## Cs4Sb2IBr2Cl9 (I-4m2)
r2SCAN results
net moment: 0.00 μB per atom

## TlFeO2 (P2_1)
r2SCAN results
net moment: 0.00 μB per atom

## AuMoN (P21/m)
r2SCAN results
energy of formation: -0.31 eV per atom

## La2SnO5 (Pna2_1)
r2SCAN+rVV10 results
density: 6.92 g/cm³
energy above competing phases: 82 meV/atom
cohesive energy: 6.34 eV/atom

## LaCuTc2O6 (P4_2/nmc)
r2SCAN+U results
shear modulus: 86 GPa
Young's modulus: 225 GPa

## Cu2ScAlO4 (P3)
r2SCAN results
density: 4.83 g/cm³
energy above competing phases: 57 meV/atom
cohesive energy: 5.73 eV/atom
states at Fermi level: 0.08 per eV per atom

## NbOF (R-3)
r2SCAN results
energy of formation: -2.77 eV per atom

## Mo5P3 (Pmm2)
r2SCAN+rVV10 results
energy of formation: -0.53 eV per atom

## Cs2S2 (Immm)
r2SCAN+rVV10 results
shear modulus: 3 GPa
Young's modulus: 7 GPa

## Ra2Sr2Ag2PbBi2Te6 (R-3m)
r2SCAN+rVV10 results
shear modulus: 16 GPa
Young's modulus: 41 GPa

## CaAl2TaS6 (P-1)
r2SCAN results
volume: 23.7 Å³ per atom

## Mn2Be (I4/mcm), (100) surface
r2SCAN results
work function: 3.70 eV

## WOsC (P6_3mc)
r2SCAN results
energy of formation: 0.10 eV per atom

## CuFe(CO3)2 (P21)
r2SCAN+U+rVV10 results
largest atomic moment: 3.46 μB
magnetisation: 0.00 T
lead of parallel spins over the best other order: -7 meV per magnetic atom

## TiIn2Sn (Pmn2_1)
r2SCAN results
largest atomic moment: 0.91 μB
magnetisation: 0.00 T
size of the spin polarisation at Fermi level: 0.00 %
lead of parallel spins over the best other order: -16 meV per magnetic atom

## Ni2P2O6·10H2O (Cm)
r2SCAN+rVV10 results
shear modulus: 14 GPa
Young's modulus: 39 GPa